Task: estimate the r2SCAN result for HfNi6Ge6 (space group P6/mmm) (-0.75% biaxial strain in the (0001) plane).
Answer: ε$_{⊥}$ (normal to the (0001) plane) 0.394 %

Task: estimate the r²SCAN+D3(BJ) result for 6R-TaS2 (space group R3m) (-1.5% biaxial strain in the (0001) plane).
Answer: ε$_{⊥}$ (normal to the (0001) plane) 0.507 %

Q: What does r2SCAN give for rhombohedral Sr$_{3}$Sb$_{2}$O$_{8}$ (space group R$\bar{3}$m) (biaxial ε$_{∥}$ = +1%, (0001) plane)?
A: The ε$_{⊥}$ (normal to the (0001) plane) is -0.599 %.

Task: estimate the r2SCAN result for trigonal Mo$_{3}$W$_{2}$Nb$_{4}$ (space group P$\bar{3}$m1) (biaxial ε$_{∥}$ = +0.5%, (0001) plane).
Answer: ε$_{⊥}$ (normal to the (0001) plane) -0.579 %

Q: What does r²SCAN+rVV10 give for rhombohedral Ge$_{2}$MnTe$_{4}$ (space group R$\bar{3}$m) (biaxial ε$_{∥}$ = +0.5%, (0001) plane)?
A: The ε$_{⊥}$ (normal to the (0001) plane) is -0.386 %.

Task: estimate the HSE06 result for rhombohedral BiInNa$_{2}$I$_{6}$ (space group R3) (biaxial ε$_{∥}$ = +1%, (0001) plane).
Answer: ε$_{⊥}$ (normal to the (0001) plane) -1.091 %

Q: What does r2SCAN give for trigonal IrLaSbO$_{6}$ (space group P312) (biaxial ε$_{∥}$ = -3%, (0001) plane)?
A: The ε$_{⊥}$ (normal to the (0001) plane) is 3.913 %.

Q: What does r2SCAN give for Hg4Se3Te (space group R3m) (-2% biaxial strain in the (0001) plane)?
A: The ε$_{⊥}$ (normal to the (0001) plane) is 1.799 %.

Q: What does r2SCAN give for rhombohedral Sn$_{2}$Ge$_{5}$Se$_{7}$ (space group R$\bar{3}$m) (biaxial ε$_{∥}$ = +3%, (0001) plane)?
A: The ε$_{⊥}$ (normal to the (0001) plane) is -2.509 %.

Task: estimate the HSE06 result for SrRuFeO6 (space group P-31c) (-4.5% biaxial strain in the (0001) plane).
Answer: ε$_{⊥}$ (normal to the (0001) plane) 4.403 %

Q: What does r2SCAN give for rhombohedral GaNiMg$_{2}$O$_{6}$ (space group R3) (biaxial ε$_{∥}$ = -1%, (0001) plane)?
A: The ε$_{⊥}$ (normal to the (0001) plane) is 1.043 %.

Task: estimate the r²SCAN+D3(BJ) result for rhombohedral AsP$_{3}$ (space group R3m) (biaxial ε$_{∥}$ = -2.25%, (0001) plane).
Answer: ε$_{⊥}$ (normal to the (0001) plane) 20.01 %

Task: estimate the r²SCAN+rVV10 result for trigonal NbHf$_{2}$Se$_{3}$Te$_{3}$ (space group P3m1) (biaxial ε$_{∥}$ = -2%, (0001) plane).
Answer: ε$_{⊥}$ (normal to the (0001) plane) 0.953 %

Q: What does HSE06 give for RaSb2O6 (space group P-31m) (+1.5% biaxial strain in the (0001) plane)?
A: The ε$_{⊥}$ (normal to the (0001) plane) is -1.316 %.

Task: estimate the r2SCAN result for rhombohedral Mn$_{3}$VSe$_{6}$ (space group R$\bar{3}$) (biaxial ε$_{∥}$ = +0.8%, (0001) plane).
Answer: ε$_{⊥}$ (normal to the (0001) plane) -0.686 %

Task: estimate the HSE06 result for 2H-barium nickelate (biaxial ε$_{∥}$ = +1%, (0001) plane).
Answer: ε$_{⊥}$ (normal to the (0001) plane) -0.231 %

Q: What does r²SCAN+D3(BJ) give for rhombohedral Pd$_{3}$SeS$_{5}$ (space group R3) (biaxial ε$_{∥}$ = +1%, (0001) plane)?
A: The ε$_{⊥}$ (normal to the (0001) plane) is -1.740 %.

Q: What does r2SCAN give for rhombohedral AlIn$_{2}$TiO$_{6}$ (space group R3) (biaxial ε$_{∥}$ = -1%, (0001) plane)?
A: The ε$_{⊥}$ (normal to the (0001) plane) is 1.007 %.

Q: What does r2SCAN give for hexagonal CuNb$_{6}$AsP (space group P$\bar{6}$) (biaxial ε$_{∥}$ = -1.2%, (0001) plane)?
A: The ε$_{⊥}$ (normal to the (0001) plane) is 1.334 %.

Task: estimate the HSE06 result for rhombohedral AlLuB$_{2}$O$_{6}$ (space group R$\bar{3}$) (biaxial ε$_{∥}$ = +0.8%, (0001) plane).
Answer: ε$_{⊥}$ (normal to the (0001) plane) -0.709 %

Q: What does PBEsol give for trigonal MoCrCN (space group P3m1) (biaxial ε$_{∥}$ = -1%, (0001) plane)?
A: The ε$_{⊥}$ (normal to the (0001) plane) is 0.490 %.

Q: What does r²SCAN+D3(BJ) give for trigonal Sn$_{4}$HfSe$_{10}$ (space group P$\bar{3}$m1) (biaxial ε$_{∥}$ = +1%, (0001) plane)?
A: The ε$_{⊥}$ (normal to the (0001) plane) is -0.787 %.

Task: estimate the HSE06+D3 result for trigonal Al$_{3}$Ga$_{5}$TeSe$_{7}$ (space group P3m1) (biaxial ε$_{∥}$ = -0.75%, (0001) plane).
Answer: ε$_{⊥}$ (normal to the (0001) plane) 0.330 %

Task: estimate the r²SCAN+D3(BJ) result for rhombohedral As$_{8}$Te$_{3}$ (space group R$\bar{3}$m) (biaxial ε$_{∥}$ = -4.5%, (0001) plane).
Answer: ε$_{⊥}$ (normal to the (0001) plane) 7.880 %

Q: What does r²SCAN+rVV10 give for rhombohedral Ge$_{2}$Bi$_{2}$S$_{2}$Te$_{3}$ (space group R3m) (biaxial ε$_{∥}$ = -0.8%, (0001) plane)?
A: The ε$_{⊥}$ (normal to the (0001) plane) is 0.832 %.

Q: What does r2SCAN give for rhombohedral Pb$_{3}$MgS$_{3}$Se (space group R3m) (biaxial ε$_{∥}$ = +3%, (0001) plane)?
A: The ε$_{⊥}$ (normal to the (0001) plane) is -2.799 %.

Q: What does r2SCAN give for trigonal SnY$_{3}$Mg$_{2}$ (space group P$\bar{3}$m1) (biaxial ε$_{∥}$ = +1.2%, (0001) plane)?
A: The ε$_{⊥}$ (normal to the (0001) plane) is -0.326 %.

Task: estimate the r2SCAN result for trigonal Ni$_{2}$CoNb$_{3}$Si$_{3}$ (space group P3m1) (biaxial ε$_{∥}$ = +1%, (0001) plane).
Answer: ε$_{⊥}$ (normal to the (0001) plane) -0.922 %

Q: What does r2SCAN give for D019 Ti3Sn (space group P63/mmc) (-2% biaxial strain in the (0001) plane)?
A: The ε$_{⊥}$ (normal to the (0001) plane) is 1.209 %.

Q: What does PBEsol give for FeCo3Ni3 (space group P63/m) (-1.2% biaxial strain in the (0001) plane)?
A: The ε$_{⊥}$ (normal to the (0001) plane) is 0.698 %.

Q: What does HSE06 give for rhombohedral Na$_{5}$H$_{4}$F (space group R$\bar{3}$m) (biaxial ε$_{∥}$ = +1%, (0001) plane)?
A: The ε$_{⊥}$ (normal to the (0001) plane) is -0.373 %.

Q: What does PBEsol give for rhombohedral CrCsTe$_{2}$ (space group R3m) (biaxial ε$_{∥}$ = +1%, (0001) plane)?
A: The ε$_{⊥}$ (normal to the (0001) plane) is -0.635 %.